a shorted capacitor of polar (Pca21) Hf0.5Zr0.5O2 (001) between Mo(110) electrodes, 8 cation planes thick, ordered alloy, bcc Mo strained to fit the film, abrupt single-domain model, polarization counted from cubic fluorite, with Ru in place of the metal of the electrode's first plane at its top interface, polarized toward the top interface, at the interface that the polarization points away from by r²SCAN+rVV10 (remark: not checked against measurements; an electrode reconstructed) -> d(outermost film cations–first electrode plane) 2.81 Å, buckling of the interfacial electrode plane 0.27 Å, Bader charge summed over the near half of the electrode, per interface area 3.30 e/nm², average net charge on the film's outermost oxygen atoms from Bader analysis -1.24 e, height of the film's outermost O atom relative to its last cation plane 1.50 Å
amorphous oxide with a metal composition of In:Ga:Zn = 1:3:2, H atom (of a hydroxyl; nearest O at 0.997 and 1.67 Å; its O has Ga at 1.91 Å (which has 4 O), Ga at 1.94 Å (5 O)) at interstitial H (charge +1; as a hydroxyl; nearest metals Ga at 2.4 Å, Ga at 2.5 Å, Ga at 2.5 Å, Zn at 2.6 Å and In at 3.1 Å) by HSE06 on r²SCAN geometries (remark: such values missed their lab check, which had only other elements; a learned potential made the glass) -> electric quadrupole coupling constant C_Q of the ²H nucleus 0.197 MHz, asymmetry ηQ of the quadrupole coupling tensor 0.07
dissociation of adsorbed WO₂Cl₂ into adsorbed WOCl₂ and O on Cl-covered, Si-terminated tetragonal WSi₂(112) (8.0 Cl nm⁻²), A = 1.24 nm² by harmonic transition-state theory on rev-vdW-DF2 (remark: this method missed its lab check on clean surfaces' barriers; the surface itself rearranges; the layer rearranges into a higher form than its reference, and a lower one may exist; an adsorbed state may be short-lived; the layer has a lower arrangement that the search missed; may include a further rebuilding of the surface; may be too fast, as any rise to the separated fragments isn't counted) -> log10 of the forward rate constant in s⁻¹ at 200 °C 3.9, log10 of the forward rate constant in s⁻¹ at 300 °C 5.5, log10 of the forward rate constant in s⁻¹ at 400 °C 6.7
amorphous oxide with a metal composition of In:Ga:Zn = 1:4:1, Ga atom (bonded to 4 O at 1.82 to 1.88 Å) (the lower in coupling of 2 such), quenched structure 5, no defects by HSE06 on r²SCAN geometries (remark: such values missed their lab check; a learned potential made the glass) -> nuclear quadrupole coupling constant C_Q of ⁷¹Ga -8.9 MHz
the reaction NH3* → NH2* + H* on Al-terminated D023-ZrAl3(110) by r²SCAN+rVV10//rev-vdW-DF2 (remark: not checked against measurements) -> energy of reaction with all species adsorbed separately -0.93 eV
MgZn₃Se₄ in P-43m, cubic, substitutional rhodium on the magnesium site (Rh(Mg)), alloy with an ordered atomic arrangement by r²SCAN with HSE06 band edges (remark: such peaks were too low in GaN) -> Eem (radiative e⁻ capture, initial charge +1) 1.66 eV
monoclinic Ga₂O₃, substitutional sulfur on the oxygen site (S(O)), oxygen site having 3 gallium neighbours, mean distance 1.91 Å, excess of spin-up over spin-down worth 0 μB at charge +4 and 1 μB at charge +3, charge +4 relaxed to a metastable form by DD-r²SCAN (remark: it has rearranged away from the named sites; the same atoms are lower as another defect; one charge is never the lowest (negative U)) -> offset ΔQ of the potential energy curve minima for charge states +4 and +3 6.59 amu^½ Å, peak atomic displacement for the +4/+3 charge-state pair 0.64 Å
bare monoclinic HfO2(001), etch step CH2F2(g) → CH2F (on 1 Hf and 1 O) + F (on 2 Hf), with the surface's Hf-O parted (CH2F2 breaking its C-F bond), 1.06 nm² cell by transition-state theory on ωB97M-V//r²SCAN+rVV10 (remark: not checked against measurements; the surface is metastable, as it has a lower form) -> log10 of the pseudo-first-order rate constant in s⁻¹ per free site, from the gas at 1 Torr and 250 °C -2.0, log10 of the pseudo-first-order rate constant in s⁻¹ per free site, from the gas at 1 Torr and 600 °C -0.4, log10 of the unimolecular rate constant in s⁻¹ at 25 °C, adsorbed state to transition state -6.3, log10 of the unimolecular rate constant in s⁻¹ at 250 °C, adsorbed state to transition state 1.7, log10 of the unimolecular rate constant in s⁻¹ at 600 °C, adsorbed state to transition state 6.0
Nb2N in P-31m, dissolved Ti, rich limits set by the pure elements or spontaneous vacancies, ignoring other compounds by DFT-r2SCAN (remark: this method missed its lab check) -> equilibrium activation energy for diffusion by the Nb vacancy mechanism, relative to its most stable site (Nb-rich limit) 6.06 eV, activation energy for Nb-vacancy-mediated diffusion at equilibrium under N-rich conditions, referenced to the most stable site 4.48 eV
α-cristobalite SiO2(101) with 4.9 single silanols per nm², reaction O-H* + FeCp2 → O-Fe(C5H5)* + CpH (first ligand exchange), 1.63 nm² cell by r²SCAN+rVV10 (remark: a structure isn't fully relaxed; its electronic state is in doubt) -> R(H-C) in the transition-state geometry, new bond 1.42 Å, R(Fe-O) in the transition-state geometry, new bond 1.96 Å, R(O-H) in the transition-state geometry, bond broken 1.21 Å, length of the shortest of 5 scissile Fe–C bonds in the TS geometry 2.15 Å, TS bond length r(Fe–C), longest of 5 bonds broken in the reaction 3.31 Å, lower bound on the TS imaginary frequency 1054 1/cm
MeCpPtMe3/CH₃CH₂OH thermal ALD of Pt on Pt(111), doses: 10 Pa for 2 s then 100 Pa for 10 s, with 5 s purges by a mean-field microkinetic model on rev-vdW-DF2 (worse than guessing on published processes) (remark: this model missed its lab check; the model has no sink for the precursor's carbon, so any that stays limits growth; no growth of Pt, with solid C favoured; that may be false, as this functional puts deposition too far uphill) -> net Pt deposition per ALD cycle at 100 °C 0.00 atoms/nm², net Pt deposition per ALD cycle at 200 °C 0.00 atoms/nm², net Pt deposition per ALD cycle at 300 °C 0.00 atoms/nm², net Pt deposition per ALD cycle at 400 °C 0.00 atoms/nm²
the reaction Ru(Me-amd)2(CO)2* → Ru(Me-amd)2(CO)* + CO* on Ru(10-15) precovered with 1.8 Me-amd per nm², 1.69 nm² cell, Me-amd: N,N'-dimethylacetamidinate by r²SCAN+rVV10//rev-vdW-DF2 (remark: the same calculation in rev-vdW-DF2 missed its lab check on clean surfaces' barriers; any barrier to entering the layer is left out) -> energy of the activated complex relative to the reactant in the gas phase -4.20 eV
HF-mediated cleavage, with HCl, of the Si–O bond in the SiO_xN_y cluster Si(NH₂)₃–OSiH₃ in aqueous solution, 3 extra explicit H2O, [preassociated etchant] = 1 M, associative mechanism by ωB97M-V/SMD//B3LYP-D4 (remark: this method missed its lab check) -> ΔE(IM3, adduct) relative to separated reactants -173.7 kJ mol⁻¹, electronic energy of TS4 (H transfer) relative to the separated reactants -158.1 kJ mol⁻¹, E(adduct INT4) − E(separated reactants) -161.9 kJ mol⁻¹, electronic energy change from the separated reactants to the fifth transition state (silicon–oxygen bond cleavage) -158.3 kJ mol⁻¹, electronic energy of the post-reaction complex with respect to the separated reactants -247.7 kJ mol⁻¹
oxygen vacancy near the a-La₂O₃/a-HfO₂ interface, z = 5.4 Å into a-HfO₂ (z = 0 at interface 1), bonding neighbors: 3 Hf by DFT-HSE06 (remark: one site in one model; a metastable level; the glass itself may hold the carrier; the carrier is trapped on other atoms nearby; this method missed its lab check; includes rebonding) -> vertical charge transition level above the VBM of amorphous La₂O₃ (charge -1 → 0) 3.39 eV, E_relax after vertical transition (-1 → 0) 1.08 eV, total mass-weighted displacement, 0/-1 4.7 amu^½ Å
reaction RhCl3* → RhCl2* + Cl* on Si-terminated MnP-type RhSi(011) (axes b < a < c) precovered with 7.6 CH3 per nm², A = 1.58 nm² by optB88-vdW//rev-vdW-DF2 (remark: the same calculation in rev-vdW-DF2 missed its lab check on clean surfaces' barriers; the layer rearranges into a higher form than its reference, and a lower one may exist; the search may have missed a lower arrangement of the layer) -> forward activation barrier from the adsorbed reactant 0.24 eV, energy of the activated complex relative to the reactant in the gas phase -2.13 eV, ΔEa,app (covered − clean), with gas-phase reference states 2.32 eV
AlN, complex formed by substitutional germanium on the aluminum site and the aluminum vacancy (Ge(Al)–V(Al)), charge +1, spin 3/2, about Cs symmetry, nucleus: Al with 4 N at 1.87 to 1.88 Å, 1.88 Å from the atom with the most spin, mean of 2 alike by DD-PBE0 on HSE06 geometries -> atomic spin population (Voronoi partitioning) 0.001 electrons
Ge(110), with one H on each top Ge atom, etch step (*Ge)(*GeH)GeF2 + HF(g) → (*GeH)GeF3 + *GeH (HF breaking the Ge-Ge back bond; once the site has reacted with 1 HF), 1.36 nm² cell by r²SCAN+rVV10 -> barrier ZPE correction (referenced to the adsorbed initial state) -0.09 eV, zero-point correction to the barrier measured from the separated reactants -0.03 eV, vibrational zero-point correction to ΔE_ads of the unreacted molecule 0.07 eV, ZPE correction to ΔE_rxn (product relative to separated reactants) 0.01 eV
α-Al₂O₃, interstitial gold (Auᵢ), charge 0, spin 1/2, about C1 symmetry, nucleus: Al with 5 O at 1.79 to 1.95 Å, 2.28 Å from the atom with the most spin by r²SCAN on HSE06 geometries (remark: this charge is never the stable one; the isotropic part lacks core polarization) -> ²⁷Al Fermi contact coupling A_iso 134 MHz, b(²⁷Al) = (A∥ − A_iso)/2 8.42 MHz
[Pd(C₃H₂O₄)(OH)(H₂O)]⁻(aq), square planar, singlet, ligand bound by 2 carboxyl O; ligand, in any protonation state: malonate by B3LYP-D4/C-PCM with 12 explicit outer waters -> dav(Pd–O_carboxyl) 2.024 Å, ⟨r(Pd–OOH)⟩ 1.993 Å, average Pd–O distance to the coordinated water molecules 2.073 Å, number of solute–outer water hydrogen bonds with the solute as donor 3, number of hydrogen bonds accepted from outer-sphere water molecules 7
amorphous oxide with a metal composition of In:Ga:Zn = 2:1:2, Zn atom (bonded to 4 O; 2.82 Å from the defect) at interstitial H (charge -1; as H on metal; nearest metals In at 1.8 Å, Zn at 1.9 Å, Ga at 2.7 Å, Zn at 2.8 Å and In at 3.6 Å) by DFT-r2SCAN (remark: such values missed their lab check; a learned potential made the glass; usually not the lowest form at this charge; includes a lasting rearrangement of the glass; the sign means little, as η is near 1) -> QCC C_Q for Zn-67 21.6 MHz, asymmetry ηQ of the quadrupole coupling tensor 0.91
amorphous Al2O3 on amorphous InGa3Zn2O8, O atom (bonded to 2 Ga at 1.84 to 1.93 Å and 1 In at 2.16 Å; 1.5 Å from the defect's centre; 6.6 Å into the amorphous InGa3Zn2O8 from the interface) at an O vacancy (charge +2; 6.5 Å into the amorphous InGa3Zn2O8 from the interface) in a stack by PBEsol ΔSCF on HSE06 geometries (remark: atoms' shifts narrowly missed their lab check; one small model of the interface; includes a wider rearrangement of the stack; atoms move off their sites) -> O 1s CLS vs. the same atom with the defect absent 0.44 eV, initial-state part of the defect-induced O 1s BE shift (same atom, with vs. without the defect) 0.71 eV, core-hole screening contribution to the O 1s shift with respect to the same atom in the absence of the defect -0.27 eV
MgO, substitutional zirconium on the magnesium site (Zr(Mg)), charge +1, spin 1/2, about D4h symmetry, nucleus: Mg with 6 O at 2.07 to 2.14 Å, 3.02 Å from the atom with the most spin, mean of 4 alike by PBEsol on HSE06 geometries -> magnesium-25 quadrupole coupling constant eQV_zz/h 1.11 MHz, atomic spin population (Voronoi partitioning) 0.011 electrons
Co atom dissolved interstitially in amorphous La₂Hf₂O₇, charge q = +2, average of all cells by DFT-r2SCAN (remark: a learned potential made the glass) -> QTAIM charge of Co at the transition state of migration 1.21 e, total spin moment at the transition state (TS) of the hop 3 Bohr magnetons, nearest-neighbor distance of Co at the transition state of migration 1.90 Å, transition-state strain energy of the glass matrix for migration 3.70 eV
pyridine adsorbed on GaAs(100)-(2×2), ending in As-S pairs, coverage 0.78 per nm², intact by r²SCAN+rVV10 -> slab deformation energy 0.35 eV, molecular deformation energy on adsorption 0.02 eV, adsorbate-surface interaction energy relative to the deformed fragments -1.23 eV, nonlocal vdW term of the adsorption energy -0.36 eV
amorphous oxide with a metal composition of In:Ga:Zn = 1:3:6, Ga atom (bonded to 4 O; 3.36 Å from the defect) at an O vacancy holding two H (charge +2; as one H on metal and a hydroxyl; the missing O was bonded to 2 Ga and 1 Zn; nearest metals Ga at 1.8 Å, Ga at 1.9 Å, Zn at 2.6 Å, Zn at 3.2 Å and Ga at 3.4 Å) by LAK on r²SCAN geometries (remark: such values missed their lab check; a learned potential made the glass) -> nuclear quadrupole coupling constant C_Q of ⁷¹Ga 10.9 MHz
4H-SiC in P6₃mc, hexagonal, complex formed by a silicon-on-carbon antisite defect and substitutional titanium on the silicon site (Si(C)–Ti(Si)), 4H polytype, charge -1, spin 1/2, on the quasi-cubic site of C and the quasi-cubic site of Si, about Cs symmetry, nucleus: Si with 3 C at 1.88 to 1.89 Å and 1 Si at 2.17 Å, 3.82 Å from the atom with the most spin, mean of 2 alike by r²SCAN on HSE06 geometries (remark: a mean over unlike nuclei or directions; the isotropic part lacks core polarization) -> isotropic hyperfine constant a(²⁹Si) -21.8 MHz, A_dip(²⁹Si) (A∥ = A_iso + 2A_dip) -1.07 MHz
amorphous In-Ga-Zn oxide (In:Ga:Zn = 2:3:1), O atom (bonded to 2 In and 1 Ga; 2.93 Å from the defect) at an O vacancy with one H 3.0 Å away (charge -1; as H on metal; the missing O was bonded to 2 Ga and 1 Zn; the metals nearest to the vacant site are Zn at 1.8 Å, In at 2.0 Å, In at 2.5 Å, Ga at 3.3 Å and Ga at 3.5 Å) by DFT-r2SCAN (remark: not checked against measurements; a learned potential made the glass; metals trap two of the electrons, and in HSE06 such forms are almost never as stable as charge +1; includes a lasting rearrangement of the glass; without the cell's charged background, about 0.2 eV higher per unit of positive charge; with the core hole its sign may differ) -> initial-state chemical shift of the O 1s binding energy from its mean in the defect-free film -0.06 eV, initial-state chemical shift of the O 1s XPS binding energy from the same atom's defect-free value 0.15 eV
bilayer of GaSe-type Ga2SSe (Se-Ga-Ga-S from the bottom) on ZrS2 midway between AbC AccA and AbC BaaB stacking, anion positions in capital letters, lowest plane first, strained to remove the lattice mismatch by rev-vdW-DF2 (remark: not checked against measurements; sensitive to the choice of valence shells) -> energy relative to AbC AccA stacking 20.29 meV per unit cell, vertical separation between the closest atomic planes of neighboring layers 3.191 Å
bixbyite In₂O₃, complex formed by substitutional magnesium on the indium site and substitutional magnesium on the indium site (Mg(In)–Mg(In)), minimum-energy configuration at every charge state by DFT-HSE06 (remark: the pair may not be bound; not checked against measurements) -> ΔEf (q = -2, EF = E_VBM) at a hydrostatic volume change ΔV/V0 = -1.5% -107 meV, ΔEf (q = -2, EF = E_VBM) at a hydrostatic volume change ΔV/V0 = +1.5% 90 meV, strain-induced change in formation energy of the defect in charge state -2 with the Fermi level at the valence band maximum, most favourable orientation, (001) biaxial strain of -2% -233 meV, strain-induced change in formation energy of the defect in charge state -2 with the Fermi level at the valence band maximum, most favourable orientation, (001) biaxial strain of +2% 38 meV, formation energy at -1% strain under [110] uniaxial stress relative to the unstrained crystal, charge state -2, energetically most favourable orientation, Fermi level at the valence band maximum -43 meV, formation energy at +1% strain under [110] uniaxial stress relative to the unstrained crystal, charge state -2, energetically most favourable orientation, Fermi level at the valence band maximum 8 meV
monoclinic-phase ZrO₂(-111) after fluorination, 18.0 F·nm⁻², etch step HBr(g) → Br (on 1 Zr) + H (on 1 O), with the surface's Zr-F and Zr-F formed, and O-Zr and Zr-F parted (HBr splitting its H-Br bond, starting over Zr and O), in-plane cell area of 1.33 nm² by r²SCAN+rVV10 (remark: the saddle covers only a later part of the step; the surface is metastable, as it has a lower form) -> bromine–hydrogen separation in the transition state for the bond that breaks 1.68 Å, TS imaginary frequency (lower bound) 632 1/cm
amorphous oxide with a metal composition of In:Ga:Zn = 2:1:1, Ga atom (with a share of the trapped electrons; neighbours O at 1.85, 1.90 and 1.94 Å; nearest metal In at 2.61 Å; 1.68 Å from the defect) at an O vacancy (charge 0; the missing O was bonded to 1 In and 2 Ga; nearest metals In at 1.6 Å, Ga at 1.7 Å, Ga at 2.2 Å, Zn at 3.4 Å and Zn at 3.5 Å) by DFT-r2SCAN (remark: such values missed their lab check; a learned potential made the glass) -> nuclear quadrupole coupling constant C_Q of ⁷¹Ga -20.6 MHz, asymmetry ηQ of the quadrupole coupling tensor 0.61
a-BN (sp²), reaction B-N + HCl → B-Cl + H-N of one molecule with one B-N bond, one bond selected for low ETS, r = 1.44 Å, CN(attacked B) = 3 N, CN(leaving N) = 3 B, θ(B–N–B) = 106° and 112° relative to the bond by rev-vdW-DF2 on r²SCAN+rVV10 geometries (remark: barely checked against measurements; the glass is a bond-switching model; probably about 0.2 eV too low, to judge by coupled cluster on molecules; the highest of 2 saddles) -> ETS (vs. free gas + empty glass) -0.49 eV